{"compound": "CaCdH2O2F2", "space_group": "Pm", "method": "rMS-RPBEl", "energy of mixing from CaHOF and CdHOF in the Pmn21 structure [meV/atom]": -1.543}